Compound; Space group; System; Functional; Ionization potential [eV]
ordered Mg₀.₆Zn₀.₄O(110) surface; I4/mmm; 8.6 Å thick; PBE; 5.0